GGA-PBEsol run on Sn2Si4C3Ge3 in Pmm2 finished: N(E) within ~0.4 eV of E_F = 0.065 states/eV per atom
GGA-PBEsol run on In2CTe in #160, Bi-for-Te substitution, sublattice concentration 1/7 finished: N(E) within ~0.4 eV of E_F = 0.133 states/eV per atom
MS2 run on AlB2-type zirconium diboride in #191, Ta-for-Zr substitution, sublattice concentration 1/8 finished: N(E) within ~0.4 eV of E_F = 0.141 states/eV per atom
rev-vdW-DF2 run on Au3Cd in #221, neutral O interstitial defect, supercell of 32 atoms finished: N(E) within ~0.4 eV of E_F = 0.304 states/eV per atom